Calculations on interstitial B at the C-core 90° Lomer dislocation in silicon carbide [F4̄3m] (Burgers vector 1/2⟨110⟩, line along ⟨110⟩, glide plane (001), core structure: 5/7 ring, one defect per 12.3 Å of line) with dielectric-dependent r2SCAN hybrid on r2SCAN geometries (remark: the same calculation in r2SCAN missed its lab check in Si; the crystal between the cell's cores is strongly sheared) yield an E_b to the dislocation (E_b > 0 attractive), E_F at midgap, q_core = +1, q_bulk = +3 of 3.42 eV. Calculations on interstitial Fe at the Frank partial of vacancy type in silicon [Fd3̄m] (Burgers vector 1/3⟨111⟩, line along ⟨110⟩, fault plane (111), core structure: 5/7 ring, with every atom fourfold, one defect per 15.4 Å of line) with HSE06 on r2SCAN geometries (remark: the same calculation in r2SCAN missed its lab check) yield a dislocation binding energy of the defect with charge +1, positive if attractive of 0.43 eV and a dislocation binding energy of the defect with charge 0, positive if attractive of 0.60 eV.